Calculated properties

| crystal | space group | case | theory | remark | work function [eV] |
|---|---|---|---|---|---|
| YRh3P(100) | #107 | 7.9-Å-thick slab | r²SCAN+SOC | - | 4.09 |
| Hf2AlC MAX phase(10-10) | - | 14.0-Å-thick slab | TM | - | 3.92 |
| In2Te | - | (100)-oriented film, around 9 angstroms thick, outermost indium swapped out for gold | SOGGA | - | 4.83 |
| Mg13Mn(100) | #12 | 12.3-Å-thick slab | PBEsol | not the ground state | 3.70 |
| HfZrTi2As2(100) | #107 | 3.7-Å-thick slab | r²SCAN+SOC | - | 3.78 |
| TiNiZnIn(110) | #216 | 6.6-Å-thick slab | MVS | - | 4.61 |
| LaBi2Sb2(100) | #63 | 9.0-Å-thick slab | r2SCAN | - | 3.83 |
| Ni5As2 | Ibam | (110) surface, 10.3 Å film | LDA | - | 4.72 |
| Co3Pt2Al(101) | #123 | 10.4-Å-thick slab | r²SCAN+rVV10 | - | 4.70 |
| Hf5TiN5 | C2/m | (100) surface, 4.7 Å film | HSEsol | - | 3.31 |
| Co2Cu5(11-20) | #166 | 5.0-Å-thick slab | PBEsol | - | 4.52 |
| MoReS3Se | #8 | 2D sheet, 3 monolayers | rVV10 | doubtful | 4.38 |
| ZrNb3C2N2(110) | #123 | 4.5-Å-thick slab | r2SCAN | - | 2.98 |
| Nd2Cu2Cd(110) | #65 | 4.0-Å-thick slab | PBEsol | - | 2.59 |
| LiNi2Si(110) | #225 | 9.7-Å-thick slab | HISS | - | 3.94 |
| HfTi3C2N2(110) | #99 | 10.9-Å-thick slab | r2SCAN | - | 3.23 |